First-principles data

At the rev-vdW-DF2 on r2SCAN+rVV10 geometries level, one Cd atom adsorbed on free-standing monolayer h-BN perforated by a six-atom (one-ring) hole (remark: the same calculation in r2SCAN+rVV10 missed its lab check) shows a binding energy (at its deepest site, against the free atom, positive if bound) of 1.91 eV and an energy relative to an adatom on the pristine sheet (at its deepest site) of -1.78 eV.
At the RPBE on r2SCAN+rVV10 geometries level, individual In atom on a free-standing 1H-MoS₂ membrane with a single-atom Mo vacancy (remark: the same calculation in r2SCAN+rVV10 missed its lab check) shows a binding energy (at its deepest site, against the free atom, positive if bound) of 3.32 eV, an energy relative to the free atom (at the transition state for passing through) of -2.26 eV, an energy relative to an adatom on the pristine sheet (at its deepest site) of -2.65 eV and an energy relative to an adatom on the pristine sheet (at the transition state for passing through) of -1.59 eV.
At the r2SCAN+rVV10 level, single sodium adatom on suspended monolayer GaS without defects (remark: this method missed its lab check) shows a binding energy (at its deepest site, against the free atom, positive if bound) of 0.87 eV, an energy relative to the free atom (at the transition state for passing through) of 1.42 eV, an energy relative to bulk Na (at its deepest site) of 0.27 eV and an energy relative to bulk Na (at the transition state for passing through) of 2.55 eV.
According to r²SCAN, the H-H pair (interstitial H) in Ru (P63/mmc) (96-site supercell, 4.25 Å apart, sharing no host neighbours, each H beside 6 Ru) (remark: not checked against measurements) has a binding energy (positive if they attract) of 0.006 eV.
At the RPBE on r2SCAN+rVV10 geometries level, isolated Zn atom on substrate-free 1H-WS₂ single layer with two side-by-side through-thickness S divacancies (remark: the same calculation in r2SCAN+rVV10 missed its lab check) shows a binding energy (at its deepest site, against the free atom, positive if bound) of -0.04 eV, an energy relative to the free atom (at the transition state for passing through) of 2.32 eV, an energy relative to an adatom on the pristine sheet (at its deepest site) of -0.09 eV and an energy relative to an adatom on the pristine sheet (at the transition state for passing through) of 2.19 eV.
According to RPBE on r2SCAN+rVV10 geometries, individual Cd atom on a free-standing 1H-WS₂ membrane with a single-atom W vacancy (remark: the same calculation in r2SCAN+rVV10 missed its lab check) has a binding energy (at its deepest site, against the free atom, positive if bound) of 0.81 eV and an energy relative to an adatom on the pristine sheet (at its deepest site) of -0.96 eV.
According to RPBE on r2SCAN+rVV10 geometries, a single Al atom on free-standing graphene with a V_C monovacancy, 6% biaxial tensile strain (remark: the same calculation in r2SCAN+rVV10 missed its lab check) has a binding energy (at its deepest site, against the free atom, positive if bound) of 7.04 eV and an energy relative to an adatom on the pristine sheet (at its deepest site) of -5.91 eV.
According to r2SCAN+rVV10, one Ir atom on free-standing monolayer 1H-MoS2 with one S vacancy in the upper face, at 4% biaxial tension (remark: this method missed its lab check) has a binding energy (at its deepest site, against the free atom, positive if bound) of 5.99 eV, an energy relative to the free atom (at the transition state for passing through) of -3.69 eV, an energy relative to bulk Ir (at its deepest site) of 1.60 eV, an energy relative to bulk Ir (at the transition state for passing through) of 3.89 eV, an energy relative to an adatom on the pristine sheet (at its deepest site) of -2.52 eV and an energy relative to an adatom on the pristine sheet (at the transition state for passing through) of -0.23 eV.
At the PBEsol on rescaled r2SCAN geometries level, the Ti_Cu–Cl_Cu defect pair in cubic Cu (copper) (Fm3̄m) (108-site supercell, 4.00 Å apart, on lattice sites 3.57 Å apart, sharing no host neighbours) (remark: the same calculation in r2SCAN missed its lab check on indium's pairs in Cu and Ag) shows a binding energy (positive if they attract) of -0.152 eV.
At the r²SCAN level, a pair of Cu atoms, each substituting for Al, in cubic Al (aluminum) (Fm3̄m) (2.89 Å pair in a 108-site cell, parent sites 2.82 Å apart, 4 host atoms common to both first shells) (remark: this method missed its lab check on indium's pairs in Cu and Ag; may not be converged with the k-mesh) shows a binding energy (positive if they attract) of 0.049 eV.
At the RPBE on r2SCAN+rVV10 geometries level, one Cu atom on free-standing monolayer 1H-WS2 with two neighbouring S vacancies in the upper face (remark: the same calculation in r2SCAN+rVV10 missed its lab check) shows a binding energy (at its deepest site, against the free atom, positive if bound) of 2.15 eV, an energy relative to the free atom (at the transition state for passing through) of 2.35 eV, an energy relative to an adatom on the pristine sheet (at its deepest site) of -1.61 eV and an energy relative to an adatom on the pristine sheet (at the transition state for passing through) of 2.89 eV.
At the RPBE on r2SCAN+rVV10 geometries level, isolated Ag atom on a suspended pristine 1T-TiS₂ monolayer (remark: the same calculation in r2SCAN+rVV10 missed its lab check) shows a binding energy (at its deepest site, against the free atom, positive if bound) of 1.30 eV and an energy relative to the free atom (at the transition state for passing through) of 1.51 eV.
According to r2SCAN+rVV10, one Mo atom on suspended single-layer 1T-PtS₂ with a closest-spaced pair of V_S, one per face (remark: this method missed its lab check; includes a lasting relaxation of the sheet; the empty opening is metastable; a lower state that displaces an atom of the sheet isn't counted) has a binding energy (at its deepest site, against the free atom, positive if bound) of 4.57 eV, an energy relative to bulk Mo (at its deepest site) of 1.43 eV and an energy relative to an adatom on the pristine sheet (at its deepest site) of -2.65 eV.
At the r²SCAN level, the H-O interstitial pair in tetragonal CuAl₂ (copper dialuminide) (I4/mcm) (θ phase, 96-atom host supercell, pair separation 1.04 Å, 2 common host neighbors, H coordinated by 3 Al and O by 3 Al) (remark: not checked against measurements) shows a binding energy (positive if they attract) of -1.765 eV.
At the rev-vdW-DF2 on r2SCAN+rVV10 geometries level, one Ta atom on free-standing monolayer 1H-MoS2 with a 21.8° tilt boundary of pentagons and heptagons, with Mo-Mo bonds (remark: the same calculation in r2SCAN+rVV10 missed its lab check) shows a binding energy (at its deepest site, against the free atom, positive if bound) of 7.42 eV, an energy relative to the free atom (at the transition state for passing through) of -6.36 eV, an energy relative to an adatom on the pristine sheet (at its deepest site) of -4.25 eV and an energy relative to an adatom on the pristine sheet (at the transition state for passing through) of -3.19 eV.
At the RPBE on r2SCAN+rVV10 geometries level, one Cd atom on free-standing pristine monolayer 1H-WSe2 (remark: the same calculation in r2SCAN+rVV10 missed its lab check) shows a binding energy (at its deepest site, against the free atom, positive if bound) of -0.15 eV and an energy relative to the free atom (at the transition state for passing through) of 7.12 eV.
According to RPBE on r2SCAN+rVV10 geometries, one Sn atom on a free-standing h-BN monolayer with a four-atom vacancy (one B atom plus its three nearest neighbors removed) (remark: the same calculation in r2SCAN+rVV10 missed its lab check) has a binding energy (at its deepest site, against the free atom, positive if bound) of 0.67 eV, an energy relative to the free atom (at the transition state for passing through) of 1.20 eV, an energy relative to an adatom on the pristine sheet (at its deepest site) of -0.63 eV and an energy relative to an adatom on the pristine sheet (at the transition state for passing through) of 1.24 eV.
At the r2SCAN+rVV10 level, single sodium adatom on suspended monolayer InSe without defects (remark: this method missed its lab check; may not be converged) shows a binding energy (at its deepest site, against the free atom, positive if bound) of 1.28 eV, an energy relative to the free atom (at the transition state for passing through) of 1.07 eV, an energy relative to bulk Na (at its deepest site) of -0.15 eV and an energy relative to bulk Na (at the transition state for passing through) of 2.21 eV.
At the HSE06+rVV10 on r2SCAN+rVV10 geometries level, a lone molybdenum (Mo) atom on free-standing monolayer hexagonal BN with a single B vacancy whose 3 surrounding atoms are O-substituted (remark: the same calculation in r2SCAN+rVV10 missed its lab check) shows a binding energy (at its deepest site, against the free atom, positive if bound) of 0.27 eV, an energy relative to the free atom (at the transition state for passing through) of 3.11 eV, an energy relative to an adatom on the pristine sheet (at its deepest site) of -0.04 eV and an energy relative to an adatom on the pristine sheet (at the transition state for passing through) of 3.34 eV.
At the r2SCAN+rVV10 level, one Hf atom on free-standing monolayer 1H-WSe2 with one W vacancy (remark: this method missed its lab check) shows a binding energy (at its deepest site, against the free atom, positive if bound) of 13.21 eV, an energy relative to bulk Hf (at its deepest site) of -6.52 eV and an energy relative to an adatom on the pristine sheet (at its deepest site) of -11.43 eV.
At the rev-vdW-DF2 on r2SCAN+rVV10 geometries level, isolated Cs atom on substrate-free 1H-MoS₂ single layer with two side-by-side through-thickness S divacancies (remark: the same calculation in r2SCAN+rVV10 missed its lab check) shows a binding energy (at its deepest site, against the free atom, positive if bound) of 3.17 eV, an energy relative to the free atom (at the transition state for passing through) of 2.64 eV, an energy relative to an adatom on the pristine sheet (at its deepest site) of -1.32 eV and an energy relative to an adatom on the pristine sheet (at the transition state for passing through) of 4.48 eV.
At the HSE06+rVV10 on r2SCAN+rVV10 geometries level, isolated Ni atom on defective free-standing ML 1T-PtSe₂ (one V_Se, upper Se sublayer) (remark: the same calculation in r2SCAN+rVV10 missed its lab check) shows a binding energy (at its deepest site, against the free atom, positive if bound) of 4.01 eV and an energy relative to the free atom (at the transition state for passing through) of -2.74 eV.
According to HSE06+rVV10 on r2SCAN+rVV10 geometries, one Zn atom on a free-standing trigonal-prismatic (1H) MoS₂ monolayer lacking one S atom in the upper face and the S atom directly beneath it (remark: the same calculation in r2SCAN+rVV10 missed its lab check) has a binding energy (at its deepest site, against the free atom, positive if bound) of 0.94 eV, an energy relative to the free atom (at the transition state for passing through) of 1.71 eV, an energy relative to an adatom on the pristine sheet (at its deepest site) of -0.73 eV and an energy relative to an adatom on the pristine sheet (at the transition state for passing through) of 1.92 eV.
At the rev-vdW-DF2 on r2SCAN+rVV10 geometries level, single K atom on suspended graphene with a one-ring pore (six C atoms removed) and N substituted at its 6 rim sites (remark: the same calculation in r2SCAN+rVV10 missed its lab check) shows a binding energy (at its deepest site, against the free atom, positive if bound) of 4.62 eV and an energy relative to an adatom on the pristine sheet (at its deepest site) of -3.37 eV.
At the rev-vdW-DF2 on r2SCAN+rVV10 geometries level, one Pb atom on free-standing graphene with a single C vacancy whose 3 rim atoms are replaced by N (remark: the same calculation in r2SCAN+rVV10 missed its lab check) shows a binding energy (at its deepest site, against the free atom, positive if bound) of 3.85 eV, an energy relative to the free atom (at the transition state for passing through) of 2.17 eV, an energy relative to an adatom on the pristine sheet (at its deepest site) of -3.38 eV and an energy relative to an adatom on the pristine sheet (at the transition state for passing through) of 2.64 eV.
At the HSE06+rVV10 on r2SCAN+rVV10 geometries level, single Cu adatom on a free-standing pristine 1H-MoTe₂ monolayer (remark: the same calculation in r2SCAN+rVV10 missed its lab check) shows a binding energy (at its deepest site, against the free atom, positive if bound) of 1.68 eV and an energy relative to the free atom (at the transition state for passing through) of -0.98 eV.
At the RPBE on r2SCAN+rVV10 geometries level, one Sb atom on free-standing monolayer GaSe with one Se vacancy in the upper face (remark: the same calculation in r2SCAN+rVV10 missed its lab check; may not be converged) shows a binding energy (at its deepest site, against the free atom, positive if bound) of 2.06 eV, an energy relative to the free atom (at the transition state for passing through) of 0.91 eV, an energy relative to an adatom on the pristine sheet (at its deepest site) of -2.16 eV and an energy relative to an adatom on the pristine sheet (at the transition state for passing through) of 0.81 eV.
According to rev-vdW-DF2 on r2SCAN+rVV10 geometries, one Rh atom on free-standing monolayer 1H-MoSe2 with two Se vacancies, one in each face and as close as they can be (remark: the same calculation in r2SCAN+rVV10 missed its lab check) has a binding energy (at its deepest site, against the free atom, positive if bound) of 4.90 eV and an energy relative to an adatom on the pristine sheet (at its deepest site) of -1.89 eV.
At the HSE06+rVV10 on r2SCAN+rVV10 geometries level, one Sb atom on suspended monolayer 1H-MoS₂ where the two S atoms of one column are both exchanged for O (remark: the same calculation in r2SCAN+rVV10 missed its lab check) shows a binding energy (at its deepest site, against the free atom, positive if bound) of 0.38 eV and an energy relative to an adatom on the pristine sheet (at its deepest site) of -0.07 eV.
At the RPBE on r2SCAN+rVV10 geometries level, one Cu atom adsorbed on 4% biaxially tensile-strained free-standing pristine monolayer 1H-WSe₂ (remark: the same calculation in r2SCAN+rVV10 missed its lab check) shows a binding energy (at its deepest site, against the free atom, positive if bound) of 0.44 eV and an energy relative to the free atom (at the transition state for passing through) of 0.79 eV.
According to HSE06+rVV10 on r2SCAN+rVV10 geometries, isolated Ga atom on a suspended pristine 1T-HfS₂ monolayer (remark: the same calculation in r2SCAN+rVV10 missed its lab check) has a binding energy (at its deepest site, against the free atom, positive if bound) of 2.21 eV.
According to r2SCAN+rVV10, one Bi atom on free-standing monolayer 1H-MoSe2 with two Se vacancies, one in each face and as close as they can be (remark: this method missed its lab check) has a binding energy (at its deepest site, against the free atom, positive if bound) of 2.58 eV, an energy relative to the free atom (at the transition state for passing through) of -0.11 eV, an energy relative to bulk Bi (at its deepest site) of -0.03 eV, an energy relative to bulk Bi (at the transition state for passing through) of 2.44 eV, an energy relative to an adatom on the pristine sheet (at its deepest site) of -2.25 eV and an energy relative to an adatom on the pristine sheet (at the transition state for passing through) of 0.22 eV.